Simulation summary

DFT-r2SCAN run on rhombohedral Zn3In2F8 in R-3m, No. 166 finished: shear modulus = 8 GPa, Young's modulus = 21 GPa